A pair made of substitutional Al on the Hf site and substitutional Ta on the Hf site in monoclinic HfO2 (charge 0, atom: O with 1 Al at 2.02 Å, 1 Ta at 2.05 Å and 1 Hf at 2.13 Å, 2.0 Å from the defect) was studied in HSE06 ΔSCF on r²SCAN geometries (remark: such values missed their lab check), where its O 1s binding energy shift with respect to the corresponding site in the pristine bulk equals 0.04 eV and its O 1s core-level shift with respect to the site-averaged pristine bulk value equals -0.22 eV.